Compound & Space group & System & Method & Remark & Result \\
\hline
the second intermediate in the aqueous cleavage of the Ta-O bond of TaO(OH)2-OTaO(OH)2 (a cluster model of Ta2O5) by H2PO4⁻ & - & 3 further explicit waters, etchant at 1 mol/L, a path on which the metal first binds the new group; at this point: with the bond whole and a new group other than water on the metal & ωB97M-V/SMD//B3LYP-D4 & - & WBI of the Ta–O bond to the leaving group 0.46 \\
interstitial H in non-crystalline Sn-Zn oxide of metal ratio Sn:Zn = 1:1 & - & 155-atom model no. 6 & DFT-HSE06 & a learned potential made the glass; the activation energy is too high, to judge by measurements on In-Ga-Zn oxides & percolation barrier for migration, referenced to the deepest site, charge +1 1.23 eV \\
4H-SiC & P63mc & Mg on Si's site next to Sc on Si's site, 4H polytype, charge -1, spin 1, on the hexagonal site of Si and the quasi-cubic site of Si, about C1 symmetry, nucleus: Mg with 4 C at 2.06 to 2.14 Å, part of the defect, 2.09 Å from the atom with the most spin & PBEsol on HSE06 geometries & the ground state is unsure & ²⁵Mg nuclear quadrupole coupling constant -11.1 MHz; spin density integrated over the atom's Voronoi cell 0.066 electrons \\
gallium vacancy near the interface of SiO2 with the two polar faces of Al0.25Ga0.75N & - & 1.2 Å into the Al0.25Ga0.75N from interface 2 (N-face (000-1) Al0.25Ga0.75N against SiO2), site bonded to 4 N & HISS & one site in one model; shallow levels aren't counted; the defect moves or rebonds away from this site; includes a wider rearrangement of the stack & stable charge state at the VBM of Al0.25Ga0.75N 4 e; most stable defect charge when the Fermi energy is at the bottom of the Al0.25Ga0.75N conduction band -3 e \\